formula  symmetry  case  experimental value  method  result
magnesium tin fluoride (MgSnF$_4$)  C2  -  -  hybrid DFT (HSE06)  calculated least direct gap 4.48 eV
iridium platinum copper silicide (IrPt$_6$CuSi$_4$)  P$\bar{4}$3m  -  -  DFT (r2SCAN)  net magnetic moment 0.00 μB/atom
nickel hafnium sulfide (NiHf$_3$S$_6$)  P2$_1$/m  -  -  DFT (r2SCAN)  bulk modulus 62 GPa
Pd$_{18}$P$_{23}$S$_{13}$  P1  -  -  DFT (r2SCAN)  bulk modulus 66 GPa
Cu$_2$ZnSiSe$_4$  P$\bar{4}$2m  -  -  DFT (r2SCAN)  net magnetic moment 0.00 μB/atom
MoTeSe  C2/m  (100) slab  -  r²SCAN+rVV10  surface energy 0.17 J/m2
AgHgCd$_{35}$Te$_{24}$Se$_{12}$  P$\bar{4}$m2  nonmagnetic calculation  -  r²SCAN+rVV10  volume 32.1 Å³/atom
cubic perovskite SrVO$_3$  -  -  -  DFT (r2SCAN)  density 5.47 g/cm³; cohesive energy 6.04 eV/atom; states at Fermi level 0.273 per eV per atom
Na2BeO2  Ibam  -  -  DFT (r2SCAN)  density 2.86 g/cm³; energy above competing phases -9 meV/atom; cohesive energy 4.40 eV/atom
GdAgHg7Cd3Te4Se8  P1  -  -  r²SCAN+rVV10  volume 31.0 Å³/atom
Na$_2$La$_2$Ag(BO$_3$)$_3$  Ima2  -  -  DFT (r2SCAN)  density 4.66 g/cm³; energy above competing phases 35 meV/atom; cohesive energy 6.03 eV/atom
Ba$_2$La$_5$As$_3$S$_4$  R3m  -  -  DFT (r2SCAN)  surface energy of the lowest termination of the easiest face 1.00 J/m²
palladium ruthenium oxide (PdRuO$_4$)  Cmmm  (311) slab  -  DFT (r2SCAN)  surface energy 1.27 J/m2
P$_2$O$_3$  P2$_1$  -  P2O3 (monoclinic, P21/m): density = 2.135 g/cm³; P4O6 (P21/m): cohesive energy = 4393.7 kJ/mol (enthalpy of atomisation at 298.15 K)  r²SCAN+rVV10  density 2.53 g/cm³; energy above competing phases 46 meV/atom; cohesive energy 4.90 eV/atom
gallium molybdenum oxide (Ga$_2$Mo$_3$O$_{12}$)  Pbcn  -  -  hybrid DFT (HSE06)  calculated least direct gap 5.51 eV; calculated band gap with spin-orbit coupling 5.42 eV; density 3.73 g/cm³; energy above competing phases -37 meV/atom
Li$_8$Cd$_4$InSn$_2$SbTe$_{16}$  P$\bar{4}$m2  -  -  r²SCAN+rVV10  bulk modulus 28 GPa